DFT results

an O dangling bond (backed by one Si) near the interface of SiO2 on the polar faces of 4H-SiC, 3.3 Å into the amorphous SiO2 from interface 1, the Si face, (0001), of 4H-SiC against SiO2 by HISS (remark: one site in one model; the same calculation in HSE06 missed its lab check) → transition level above valence band of 4H-SiC (0/-1) 1.53 eV